DFT results

formula	case	functional	remark	result
baddeleyite-type hafnium(IV) oxide	Ta incorporated on the Hf sublattice complexed with a H interstitial, in its lowest form at each charge	hybrid DFT (HSE06)	not checked against measurements	change in formation energy at a hydrostatic volume change of -1.5% (charge 0) -39 meV; change in formation energy at a hydrostatic volume change of +1.5% (charge 0) 44 meV; change in formation energy at -2% biaxial strain in the (001) plane (charge 0) 50 meV; change in formation energy at +2% biaxial strain in the (001) plane (charge 0) -36 meV; change in formation energy at -1% strain under uniaxial stress along [100] (charge 0) -4 meV; change in formation energy at +1% strain under uniaxial stress along [100] (charge 0) 2 meV
gallium mononitride	B incorporated on the Ga sublattice complexed with a Ga vacancy defect, in its lowest form at each charge	hybrid DFT (HSE06)	the spin is unsure; it may have changed its form; not checked against measurements	change in formation energy at a hydrostatic volume change of -1.5% (charge 0) -203 meV; change in formation energy at -2% biaxial strain in the (001) plane (charge 0) -422 meV; change in formation energy at -1% strain under uniaxial stress along [100] in the most favourable orientation (charge 0) -98 meV